Computed values

With DFT (PBEsol), we obtain for Au2 Cu1 Fr1 Se2 [C2/m] (-1% axial strain in the [010] direction) a V/N of 30.6 A^3/atom. Calculations on CsRbAsBr5 [Imm2] with r2SCAN meta-GGA yield a theoretical VBM–CBM gap of 2.86 eV. Calculations on Hf3 O1 Zr1 [Pm$\bar{3}$m] with r2SCAN meta-GGA yield a formation enthalpy of -1.16 eV/atom. With r2SCAN meta-GGA, we obtain for Cd3 Hg2 S4 Te1 [Imm2] (biaxially strained by +3% in the (100) plane) a longest Hg–neighbour distance in the first coordination sphere of 2.829 Å and an out-of-plane strain normal to (100) of -2.770 %.